Computed values

Crystal	Space group	Functional	Longitudinal sound velocity vl (polycrystalline) [km s⁻¹]	Transverse sound velocity vt of the polycrystalline aggregate [km s⁻¹]	Elastic Debye temperature θD [K]
half-Heusler ZrPdGe	F-43m	PET-OMat-S (machine-learned potential)	5.011	2.568	317.7